Crystal  Space group  System  Theory  Result
CaPd4O8  R-3m  -3% biaxial strain in the (0001) plane  MACE-MPA-0 (machine-learned potential)  strain energy Es 19.17 meV per atom; mean biaxial stress (tension positive) -6.755 GPa
ZrCo5  F-43m  -1.2% uniaxial strain parallel to [111]  EAM (force field)  strain energy Es 1.179 meV per atom; uniaxial stress (+ tensile, − compressive) -2.506 GPa
Sr2MgO2I2  C2/m  +1% isotropic strain within the (001) plane  r2SCAN meta-GGA  strain energy Es 1.325 meV per atom; mean biaxial stress (tension positive) 0.882 GPa
L12-ordered Au3Cu  -  -1% isotropic strain within the (111) plane  PET-MAD-S 1.6 (machine-learned potential)  strain energy Es 1.799 meV per atom; mean biaxial stress (tension positive) -1.783 GPa
Pb5Ge4Si7  Pm  +3.6% shear strain between [010] and [001]  PET-MAD-S 1.6 (machine-learned potential)  strain energy Es 1.284 meV per atom; σ_shear 0.425 GPa
rock salt SnTe  -  +1.5% uniaxial strain parallel to [111]  r2SCAN meta-GGA  strain energy Es 1.020 meV per atom; uniaxial stress (+ tensile, − compressive) 0.620 GPa
Hf3InO  Cmcm  +3% biaxial strain in the (001) plane, other dimensions held  MACE-MPA-0 (machine-learned potential)  strain energy Es 27.84 meV per atom; mean biaxial stress (tension positive) 7.896 GPa
cinnabar CdTe  P3_121  strained +3% in shear between [11-20] and [1-100]  Stillinger-Weber (force field)  strain energy Es 0.722 meV per atom; σ_shear 0.233 GPa
In6S7  P21/m  -0.75% biaxial strain in the (001) plane  MACE-MPA-0 (machine-learned potential)  strain energy Es 0.628 meV per atom; mean biaxial stress (tension positive) -0.568 GPa
15R-ZnS  -  +3% isotropic strain within the (0001) plane  Stillinger-Weber (force field)  strain energy Es 10.57 meV per atom; mean biaxial stress (tension positive) 3.067 GPa
MgCdZn2O4  R3m  -2% uniaxial strain along [0001]  DFT (PBEsol)  strain energy Es 2.866 meV per atom; uniaxial stress (+ tensile, − compressive) -3.276 GPa
Ga6PAs5  Cm  -3% isotropic strain within the (010) plane  GFN1-xTB (tight binding)  strain energy Es 15.06 meV per atom; mean biaxial stress (tension positive) -3.544 GPa
ordered Ir2Te1.25S1.75  P1  +2.4% isotropic strain within the (001) plane  DFT (PBEsol)  strain energy Es 19.64 meV per atom; mean biaxial stress (tension positive) 6.889 GPa
Mn2FeAs  F-43m  +3% biaxial strain in the (110) plane, other dimensions held  PET-OMat-S (machine-learned potential)  strain energy Es 23.29 meV per atom; mean biaxial stress (tension positive) 9.319 GPa
ordered Mg0.5Zn0.5Se  P-6m2  +3% uniaxial strain parallel to [0001]  r2SCAN meta-GGA  strain energy Es 2.620 meV per atom; uniaxial stress (+ tensile, − compressive) 1.253 GPa
C2H6N10S2  P-1  +1% isotropic strain within the (001) plane  r²SCAN+D3(BJ)  strain energy Es 0.308 meV per atom; mean biaxial stress (tension positive) 0.490 GPa